Simulation summary

* Bi₅Sn₂Na₄ (space group P2/m): r2SCAN+rVV10 formation energy -0.24 eV per atom
* Co₄Fe₂MnGe (space group I4/mmm): r2SCAN meta-GGA formation energy -0.24 eV per atom
* Zr₅N₆ (space group C2/m): r2SCAN meta-GGA formation energy -1.84 eV per atom
* YTaC2 (space group R-3m): r2SCAN meta-GGA formation energy -0.62 eV per atom
* ZnSn(BO3)2 (space group R-3): HSE06 hybrid DFT formation energy -2.08 eV per atom
* Co₄Mn₃Ge₆ (space group Cmm2): r2SCAN meta-GGA formation energy -0.08 eV per atom
* MnAl2Si (space group P63/mmc): r2SCAN meta-GGA formation energy -0.18 eV per atom
* HgCs₃I₅ (space group Pbca): r2SCAN+rVV10 formation energy -1.33 eV per atom